{"formula": "AlZn5Ag2", "sg": "#139", "xc": "HSE12s", "density of electronic states g(E) within roughly 0.4 eV on either side of the Fermi level [states/eV per atom]": 0.248}